DFT results

Calculations on NaSn<sub>2</sub>As<sub>2</sub> (R-3m, #166) with r²SCAN yield a density of states within about 0.2 eV of the Fermi level of 0.289 states/eV per atom.
Calculations on Cr<sub>4</sub>GaAlC<sub>2</sub> (P-6m2, #187) with PBEsol yield a density of states within about 0.2 eV of the Fermi level of 0.792 states/eV per atom.
With PBEsol, we obtain for TiW (Cmmm, #65) (uniaxial strain ε = -1.5% along [010]) a density of states within about 0.2 eV of the Fermi level of 1.369 states/eV per atom, a mean Fermi velocity of 4.108 10⁵ m/s, an energy relative to the unstrained cell of 2.666 meV/atom and a uniaxial stress, positive in tension of -3.527 GPa.
With PBEsol, we obtain for CuS (F-43m, #216) a density of states within about 0.2 eV of the Fermi level of 0.787 states/eV per atom, a mean Fermi velocity of 5.093 10⁵ m/s, a shear modulus (Hill average) of 15.48 GPa, a Young's modulus (Hill average) of 44.09 GPa, an elastic constant C11 of 107.7 GPa and an elastic constant C12 of 91.60 GPa.
Calculations on ZrTiN<sub>2</sub> (R-3m, #166) with PBE yield a density of states within about 0.2 eV of the Fermi level of 0.406 states/eV per atom and a mean Fermi velocity of 6.692 10⁵ m/s.
With revPBE, we obtain for VN (P-6m2, #187) (cell parameters taken from WN) (remark: doubtful) a density of states within about 0.2 eV of the Fermi level of 0.133 states/eV per atom.
Calculations on Fe6GaBi (P-6m2) (spins ferromagnetic) with r²SCAN yield a density of states within about 0.2 eV of the Fermi level of 0.517 states/eV per atom, a spin polarisation near the Fermi level of -36.41 % and a largest spin moment on one atom of 2.808 μB.
Calculations on Pb<sub>3</sub>Si (P-4m2, #115) with PBEsol yield a density of states within about 0.2 eV of the Fermi level of 0.274 states/eV per atom and a mean Fermi velocity of 6.102 10⁵ m/s.
With WC, we obtain for a nanosheet of Pt<sub>2</sub>STe (uniaxial strain ε<sub>xx</sub> = -1%, x ∥ shortest lattice vector) a density of states within about 0.2 eV of the Fermi level of 0.555 states/eV per atom.
With PBE+D3, we obtain for AuAlI<sub>4</sub> (R-3m, #166) (1 GPa) a density of states within about 0.2 eV of the Fermi level of 0.867 states/eV per atom.
With PBE, we obtain for Li<sub>2</sub>ZnGe (Cmcm, #63) (remark: doubtful) a density of states within about 0.2 eV of the Fermi level of 0.265 states/eV per atom.
Calculations on AgAu<sub>4</sub>Pd (P-6m2, #187) with PBEsol yield a density of states within about 0.2 eV of the Fermi level of 0.340 states/eV per atom.